Computed values

Compound & Symmetry & Functional & Remark & Surface energy [J/m²] \\
\hline
SrCaFeNbO6 (110) & #15 & r2SCAN meta-GGA & may be polar & 1.22 \\
Fe9Si (102) & #123 & r2SCAN meta-GGA & - & 2.39 \\
Sr3As4O12I2 (0001) & #147 & r2SCAN+rVV10 & - & 0.08 \\
MgCr2C (0001) & #194 & GGA-PBEsol & - & 1.61 \\